crystal; space group; system; theory; remark; result
rhombohedral Ag₈In₃Au; R3m, no. 160; -; LDA; doubtful: the k-mesh, or the interpolation on it, may be too coarse; DOS near EF (about ±0.4 eV) 0.358 states/eV per atom
trigonal TiW₃Si₂C₆; P3m1, no. 156; -; vdW-DF-cx; doubtful: the average over energy may be far from the value at the Fermi level itself, and can even change the other way; DOS near EF (about ±0.4 eV) 0.388 states/eV per atom
Y7Ni2TeSe; Imm2; +0.5% uniaxial strain along [001]; GGA-PBEsol; doubtful: the average over energy may be far from the value at the Fermi level itself, and can even change the other way; DOS near EF (about ±0.4 eV) 0.917 states/eV per atom
Fe5Co6Pb; Immm; -; r²SCAN; -; "DOS near EF (about ±0.4 eV) 0.367 states/eV per atom; spin polarisation of the electronic states near the Fermi level -25.34 %; largest atomic spin magnetic moment 3.179 μ_B"
monoclinic La₆In₃PSe₂; C2/m, no. 12; -; HSE; -; DOS near EF (about ±0.4 eV) 0.454 states/eV per atom
tetragonal Sc₂CrPd₉; P4/mmm, no. 123; -; WC; -; "DOS near EF (about ±0.4 eV) 0.836 states/eV per atom; spin polarisation of the electronic states near the Fermi level 26.22 %; largest atomic spin magnetic moment 2.734 μ_B"
orthorhombic Ta₃W₁₃; Amm2, no. 38; uniaxial [010] strain of -1%; GGA-PBEsol; -; "DOS near EF (about ±0.4 eV) 0.406 states/eV per atom; elastic strain energy 1.697 meV/atom; σ (uniaxial, tension positive) -3.406 GPa"
trigonal Sn₃Ge₁₂C; P3m1, no. 156; -; BLYP; -; DOS near EF (about ±0.4 eV) 0.159 states/eV per atom
tetragonal ordered Pt₃Al₀.₅In₀.₅; I4/mmm, no. 139; -; WC; -; DOS near EF (about ±0.4 eV) 0.639 states/eV per atom
orthorhombic Ta₄Co₃Ir₃Al₆; Fmm2, no. 42; Fmm2-ordered, unlike-pair fraction 75%; r²SCAN; -; "DOS near EF (about ±0.4 eV) 0.608 states/eV per atom; spin polarisation of the electronic states near the Fermi level -8.67 %; largest atomic spin magnetic moment 1.746 μ_B"
trigonal In₂Al₆As₇Bi; P3m1, no. 156; -; rSCAN; -; DOS near EF (about ±0.4 eV) 0.135 states/eV per atom
orthorhombic WAlO₄; Cmmm, no. 65; -; N12; -; DOS near EF (about ±0.4 eV) 0.203 states/eV per atom
triclinic V₃Mn₂ReCo₃Pt₃; P1̄, no. 2; ε_biax = -0.75% in the (100) plane; GGA-PBEsol; doubtful; "DOS near EF (about ±0.4 eV) 0.819 states/eV per atom; spin polarisation of the electronic states near the Fermi level -1.42 %; largest atomic spin magnetic moment 2.107 μ_B; elastic strain energy 2.309 meV/atom; mean in-plane normal stress in the tension-positive convention -4.088 GPa"
monoclinic Ba₆Sr₅CaMg₄; C2/m, no. 12; -; BEEF-vdW; -; DOS near EF (about ±0.4 eV) 1.296 states/eV per atom
tetragonal MgAg₄P₂; P4₂/mnm, no. 136; -; EV93; doubtful; DOS near EF (about ±0.4 eV) 0.118 states/eV per atom
SrIn6Zn4; P-6m2; -; r²SCAN; doubtful; DOS near EF (about ±0.4 eV) 0.375 states/eV per atom
cubic La₃CdO₄; Pm3̄m, no. 221; -; PBEsol+SOC; -; DOS near EF (about ±0.4 eV) 0.362 states/eV per atom
MnGa2Al6; P-62m; P-62m order with 67% unlike pairs; LDA; "not the ground state; doubtful"; DOS near EF (about ±0.4 eV) 0.448 states/eV per atom
C2Si5; R3m; -; GGA-PBEsol; -; DOS near EF (about ±0.4 eV) 0.264 states/eV per atom
rhombohedral HfZr₂Co₉; R3̄m, no. 166; ε_biax = +1% in the (0001) plane; r²SCAN; -; "DOS near EF (about ±0.4 eV) 1.425 states/eV per atom; elastic strain energy 3.526 meV/atom; mean in-plane normal stress in the tension-positive convention 4.172 GPa"
monoclinic Mn₄P₃; C2/m, no. 12; -; r²SCAN; -; "DOS near EF (about ±0.4 eV) 0.524 states/eV per atom; spin polarisation of the electronic states near the Fermi level -18.32 %; largest atomic spin magnetic moment 3.300 μ_B"
tetragonal TaNb₂Mn₃; I4/mmm, no. 139; -; GGA-PBEsol; -; DOS near EF (about ±0.4 eV) 0.459 states/eV per atom
tetragonal ordered Ta₀.₅Nb₀.₅; P4/mmm, no. 123; -; LDA; -; DOS near EF (about ±0.4 eV) 1.428 states/eV per atom
monoclinic AgCuSnTe₃; P2₁/m, no. 11; uniaxial [100] strain of -0.8%; GGA-PBEsol; -; "DOS near EF (about ±0.4 eV) 0.442 states/eV per atom; elastic strain energy 0.378 meV/atom; σ (uniaxial, tension positive) -0.458 GPa"